First-principles data

When Mn4FeRu3Ni4Al4 (space group P-43m) is calculated with BEEF-vdW, the density of electronic states g(E) within roughly 0.4 eV on either side of the Fermi level is 0.672 states/eV per atom, the spin polarisation of the electronic states near the Fermi level is 61.45 % and the max. atomic spin moment m_s is 3.067 μB.

We ran HSE06 on BaSrPdAg3Ga4 (space group I212121) (+4.5% uniaxial strain along [001], other dimensions held) and found that its density of electronic states g(E) within roughly 0.4 eV on either side of the Fermi level is 0.452 states/eV per atom, its total energy per atom referenced to zero strain is 8.545 meV per atom and its axial stress under uniaxial loading (tensile positive) is 2.452 GPa.

We ran r²SCAN+rVV10 on GeLa2Lu2OSi (space group Cmmm, orthorhombic) and found that its density of electronic states g(E) within roughly 0.4 eV on either side of the Fermi level is 0.680 states/eV per atom and its energy per atom referenced to the I4mm atomic arrangement is 0.229 meV per atom.

We ran PBEsol on IrNi3Si5Ta3 (space group R3m, rhombohedral) and found that its density of electronic states g(E) within roughly 0.4 eV on either side of the Fermi level is 0.439 states/eV per atom.

We ran rVV10 on Mo3Se6TaTe2 (space group Cm, monoclinic) ([100] axis strained uniaxially by +2%) and found that its density of electronic states g(E) within roughly 0.4 eV on either side of the Fermi level is 0.425 states/eV per atom, its total energy per atom referenced to zero strain is 1.178 meV per atom and its axial stress under uniaxial loading (tensile positive) is 0.754 GPa.

When CSi2Sn9 (space group P3m1, trigonal) is calculated with MS-B86bl, the density of electronic states g(E) within roughly 0.4 eV on either side of the Fermi level is 0.201 states/eV per atom.

When AlAsBaO8P (space group P3m1, trigonal) (shear strain of +5.4% between the [1-100] and [0001] directions) is calculated with PBEsol, the density of electronic states g(E) within roughly 0.4 eV on either side of the Fermi level is 0.516 states/eV per atom, the total energy per atom referenced to zero strain is 3.421 meV per atom and the stress in shear is 1.468 GPa.

When Al5HfN6 (space group C2/m) is calculated with PBEsol, the density of electronic states g(E) within roughly 0.4 eV on either side of the Fermi level is 0.185 states/eV per atom.

We ran SOGGA on FeLa2O4 (space group Fmmm, orthorhombic) and found that its density of electronic states g(E) within roughly 0.4 eV on either side of the Fermi level is 0.345 states/eV per atom, its spin polarisation of the electronic states near the Fermi level is -50.66 % and its max. atomic spin moment m_s is 2.880 μB.

When Al3Ni5 (space group P3m1, trigonal) (spin-unpolarized) is calculated with LDA, the density of electronic states g(E) within roughly 0.4 eV on either side of the Fermi level is 1.254 states/eV per atom.

We ran r2SCAN on InPd2Sn (space group Pmmm, orthorhombic) and found that its density of electronic states g(E) within roughly 0.4 eV on either side of the Fermi level is 0.385 states/eV per atom.

We ran optB88-vdW on As2La8S3Sb3 (space group C2/m, monoclinic) ([001] axis strained uniaxially by -0.5%) and found that its density of electronic states g(E) within roughly 0.4 eV on either side of the Fermi level is 0.398 states/eV per atom.

When Ca4Ga2GeIr4Si (space group I4mm, tetragonal) is calculated with PBEsol, the density of electronic states g(E) within roughly 0.4 eV on either side of the Fermi level is 0.441 states/eV per atom.

We ran r2SCAN on CoGe2Ir2PtSi6 (space group Pm, monoclinic) (under biaxial strain of -2% in the (001) plane) and found that its density of electronic states g(E) within roughly 0.4 eV on either side of the Fermi level is 0.266 states/eV per atom, its total energy per atom referenced to zero strain is 5.107 meV per atom and its mean in-plane stress σ_∥ (positive = tensile) is -2.793 GPa.

When Sb2Se6Sn3 (space group P-31m, trigonal) is calculated with HSE06, the density of electronic states g(E) within roughly 0.4 eV on either side of the Fermi level is 0.096 states/eV per atom.

When Nb2ReS8W (space group Pmm2, orthorhombic) (using the Nb2WReSe8 cell parameters) is calculated with LDA, the density of electronic states g(E) within roughly 0.4 eV on either side of the Fermi level is 0.500 states/eV per atom and the max. atomic spin moment m_s is 0.000 μB.

When Co6HfSi6TaTi (space group Fmm2, orthorhombic) (under 10 GPa pressure) is calculated with PBEsol, the density of electronic states g(E) within roughly 0.4 eV on either side of the Fermi level is 0.516 states/eV per atom.

When Ca7Ni4Sr (space group P1, triclinic) is calculated with HSE12s, the density of electronic states g(E) within roughly 0.4 eV on either side of the Fermi level is 0.587 states/eV per atom.

We ran r2SCAN on AuNi3Sn2 (space group P63/mmc, hexagonal) (+1.5% biaxial strain parallel to (0001), zero out-of-plane strain) and found that its density of electronic states g(E) within roughly 0.4 eV on either side of the Fermi level is 0.533 states/eV per atom, its total energy per atom referenced to zero strain is 7.135 meV per atom and its mean in-plane stress σ_∥ (positive = tensile) is 4.594 GPa.

When C4Ge2Si3Sn3 (space group P3m1, trigonal) is calculated with PBEsol, the density of electronic states g(E) within roughly 0.4 eV on either side of the Fermi level is 0.137 states/eV per atom.

We ran HSE06 on Hf3Zr2TaN6 (space group P3m1) and found that its density of electronic states g(E) within roughly 0.4 eV on either side of the Fermi level is 0.219 states/eV per atom.

We ran rVV10 on Mo2Re2S5Se2Te (space group Pm, monoclinic) ([100] axis strained uniaxially by +1%) and found that its density of electronic states g(E) within roughly 0.4 eV on either side of the Fermi level is 0.466 states/eV per atom, its total energy per atom referenced to zero strain is 0.728 meV per atom and its axial stress under uniaxial loading (tensile positive) is 1.098 GPa.

When FeNbNi (space group Pma2, orthorhombic) is calculated with SOGGA, the density of electronic states g(E) within roughly 0.4 eV on either side of the Fermi level is 1.334 states/eV per atom, the spin polarisation of the electronic states near the Fermi level is -2.40 % and the max. atomic spin moment m_s is 0.921 μB.

We ran MS2 on Mg2Se5Te (space group C2/c, monoclinic) and found that its density of electronic states g(E) within roughly 0.4 eV on either side of the Fermi level is 0.176 states/eV per atom.

When CuPt12Re3 (space group P4/mmm, tetragonal) (shear strain of +1.5% between the [001] and [100] directions) is calculated with r²SCAN+SOC, the density of electronic states g(E) within roughly 0.4 eV on either side of the Fermi level is 1.045 states/eV per atom.

We ran SOGGA on As2Ga6InSb5 (space group R3m, rhombohedral) and found that its density of electronic states g(E) within roughly 0.4 eV on either side of the Fermi level is 0.053 states/eV per atom.

We ran OFR2 on HfMo2N4Nb (space group P-3m1, trigonal) (P-3m1 chemical order, 33% hetero-pairs) and found that its density of electronic states g(E) within roughly 0.4 eV on either side of the Fermi level is 0.491 states/eV per atom.

When OTi6 (space group P-31c, trigonal) (under biaxial strain of +2% in the (0001) plane) is calculated with PBEsol, the density of electronic states g(E) within roughly 0.4 eV on either side of the Fermi level is 0.887 states/eV per atom, the total energy per atom referenced to zero strain is 9.417 meV per atom and the mean in-plane stress σ_∥ (positive = tensile) is 5.065 GPa.

When C13H6Se12 (space group P-1, triclinic) (using the C13H6S12 cell parameters) is calculated with rVV10, the density of electronic states g(E) within roughly 0.4 eV on either side of the Fermi level is 0.077 states/eV per atom.

When AuCuIn2Pd6 (space group P-1, triclinic) (under biaxial strain of +0.8% in the (001) plane) is calculated with PBEsol, the density of electronic states g(E) within roughly 0.4 eV on either side of the Fermi level is 0.439 states/eV per atom, the total energy per atom referenced to zero strain is 1.783 meV per atom and the mean in-plane stress σ_∥ (positive = tensile) is 2.202 GPa.

We ran PBEsol on Cd12Gd3Mg (space group P-6m2, hexagonal) and found that its density of electronic states g(E) within roughly 0.4 eV on either side of the Fermi level is 0.853 states/eV per atom, its spin polarisation of the electronic states near the Fermi level is -42.64 % and its max. atomic spin moment m_s is 7.136 μB.

We ran r2SCAN on Se3V2 (space group P-31c, trigonal) (using the Cr2Se3 cell parameters) and found that its density of electronic states g(E) within roughly 0.4 eV on either side of the Fermi level is 0.625 states/eV per atom, its spin polarisation of the electronic states near the Fermi level is 98.76 % and its max. atomic spin moment m_s is 2.083 μB.